Compound	Case	Functional	Remark	Result
ZrSiO4 in the amorphous state	one N2 molecule, at rest in the deepest energy well of a single cell, centered 2.44 Å from the closest atom of the undisturbed matrix, with a closest contact of 2.52 Å between N and O	r2SCAN+rVV10	a learned potential made the glass; bonds of the glass change	Bader charge of the molecule -0.04 e; bond length in the molecule 1.113 Å; largest displacement of an atom of the glass 0.49 Å; strain energy of the glass 0.26 eV
Na2Si2O5 in the amorphous state	one H2 molecule, at one cell's bottleneck, in a ring of 3 Na, 3 Si and 6 O atoms, centred 0.63 Å from the nearest atom of the undisturbed glass, closest contact H to O 1.94 Å, at the transition state	r2SCAN+rVV10	a learned potential made the glass; bonds of the glass change; the top is approximate, as no saddle converged	Bader charge of the molecule -0.02 e; bond length in the molecule 0.751 Å; largest displacement of an atom of the glass 1.89 Å; strain energy of the glass 0.65 eV
TiO2 in the amorphous state	one triplet O2 molecule, lowest-energy interstitial site of one cell, centre 1.99 Å from the nearest pristine host atom, shortest nonbonded contact O···O 2.39 Å, static configuration	r2SCAN+rVV10	a learned potential made the glass; the search can miss sites where the gas takes an electron or reacts	Bader charge of the molecule -0.08 e; share of the free molecule's spin that stays on it 0.94; bond length in the molecule 1.224 Å; largest displacement of an atom of the glass 0.49 Å; strain energy of the glass 0.42 eV
In2O3 in the amorphous state	one H2 molecule, at rest in the deepest energy well of a single cell, centered 2.22 Å from the closest atom of the undisturbed matrix, with a closest contact of 2.10 Å between H and O	r2SCAN+rVV10	a learned potential made the glass; for the intact gas, which may also react with the glass	Bader charge of the molecule -0.02 e; bond length in the molecule 0.755 Å; largest displacement of an atom of the glass 0.13 Å; strain energy of the glass 0.08 eV